DFT results

formula & symmetry & method & remark & result \\
\hline
V2O5 & Pnnm, #58 & r2SCAN & - & mean specific surface energy of the Wulff polyhedron 0.29 J/m^2; percentage area of the main crystallographic form in the equilibrium habit 60 %; equilibrium morphology flatness 1.61; elongation of the Wulff shape 1.44; particle sphericity from the Wulff construction 0.80; formation energy of a 5 nm nanoparticle -2.431 eV/atom \\
CsEuF4 & Pnma, #62 & r2SCAN & with most of the surface rearranged & mean specific surface energy of the Wulff polyhedron 0.37 J/m^2; percentage area of the main crystallographic form in the equilibrium habit 33 %; equilibrium morphology flatness 1.03; elongation of the Wulff shape 1.02; particle sphericity from the Wulff construction 0.93; formation energy of a 5 nm nanoparticle -3.594 eV/atom \\
NaTl2SbTe3 & P2_13, #198 & r2SCAN+rVV10 & - & mean specific surface energy of the Wulff polyhedron 0.31 J/m^2; percentage area of the main crystallographic form in the equilibrium habit 37 %; equilibrium morphology flatness 1; elongation of the Wulff shape 1; particle sphericity from the Wulff construction 0.95; formation energy of a 5 nm nanoparticle -0.355 eV/atom \\
Ga2GeO5 & Pnnm, #58 & r2SCAN & - & mean specific surface energy of the Wulff polyhedron 0.77 J/m^2; percentage area of the main crystallographic form in the equilibrium habit 68 %; equilibrium morphology flatness 1.14; elongation of the Wulff shape 1.52; particle sphericity from the Wulff construction 0.83; formation energy of a 5 nm nanoparticle -1.888 eV/atom \\
BaNiC2 & I-4m2 & PBEsol & with most of the surface rearranged & mean specific surface energy of the Wulff polyhedron 0.35 J/m^2; percentage area of the main crystallographic form in the equilibrium habit 81 %; equilibrium morphology flatness 1; elongation of the Wulff shape 2.82; particle sphericity from the Wulff construction 0.76; formation energy of a 5 nm nanoparticle 0.102 eV/atom \\
K2Pd5AlAs2 & I4/mmm, #139 & r2SCAN & - & mean specific surface energy of the Wulff polyhedron 0.20 J/m^2; percentage area of the main crystallographic form in the equilibrium habit 83 %; equilibrium morphology flatness 9.05; elongation of the Wulff shape 1; particle sphericity from the Wulff construction 0.46 \\
Ta9W6TlIn2 & Pmmn, #59 & r2SCAN & - & mean specific surface energy of the Wulff polyhedron 0.50 J/m^2; percentage area of the main crystallographic form in the equilibrium habit 85 %; equilibrium morphology flatness 11.58; elongation of the Wulff shape 1; particle sphericity from the Wulff construction 0.40 \\
Ba2W3S8 & P321, #150 & r2SCAN+rVV10 & - & mean specific surface energy of the Wulff polyhedron 0.38 J/m^2; percentage area of the main crystallographic form in the equilibrium habit 68 %; equilibrium morphology flatness 4.78; elongation of the Wulff shape 1; formation energy of a 5 nm nanoparticle -1.161 eV/atom \\